DFT results

DFT (PBEsol) predicts that Sr2PbSe3 [P-3m1] has an energy of formation of -1.54 eV per atom.

r2SCANh predicts that ordered Sc0.5Al0.5N [P-4m2] has a calculated band gap of 3.23 eV.

DFT (PBEsol) predicts that RaAs2O6 [P-31m] has a lowest optical phonon at the zone centre (negative if imaginary) of 81.41 cm⁻¹, a mean electronic relative permittivity of 3.610, a long-wavelength refractive index (mean over directions) of 1.900 and a birefringence (extraordinary less ordinary index) of -0.111.

DFT (r2SCAN) predicts that β-molybdenum monoboride (+1.6% (001) biaxial strain) has a longest distance from B to its first shell of neighbours of 1.836 Å and a strain normal to the (001) plane of -1.067 %.

DFT (r2SCAN) predicts that ordered CsCl0.2I0.8 [Immm] has a lowest optical phonon at the zone centre (negative if imaginary) of 11.72 cm⁻¹, a mean electronic relative permittivity of 2.580 and a long-wavelength refractive index (mean over directions) of 1.606.

hybrid DFT (HSE06) predicts that L12 Mn3Ge [Pm-3m] (remark: doubtful) has a lowest optical phonon at the zone centre (negative if imaginary) of 154.2 cm⁻¹.

r2SCAN+D3(BJ) predicts that vanadium diselenide [P63mc] (remark: doubtful) has a volume of 20.5 Å³ per atom.

DFT (r2SCAN) predicts that Ir2AgAuSn8 [I4/mmm] (+4.5% shear strain between [001] and [100]) (remark: without LO-TO splitting) has a top optical phonon of 169 cm⁻¹.

hybrid DFT (HSE06) predicts that Ta2PtAg3 [R-3m] has a lowest optical phonon at the zone centre (negative if imaginary) of -65.17 cm⁻¹.

PET-OMAD-S (machine-learned potential) predicts that Na3ScO3 [Pm-3m] has a volume of 12.7 Å³ per atom.

DFT (r2SCAN) predicts that NaGaSe2 [P-3m1] has an energy of formation of -0.88 eV per atom.

r2SCAN+D4 gives In2O3 [Pbcn] (+1.5% uniaxial strain along [010]) a calculated band gap of 1.56 eV. Measurements on unstrained In2O3 (Ia-3) find a band gap of 2.61 eV (indirect).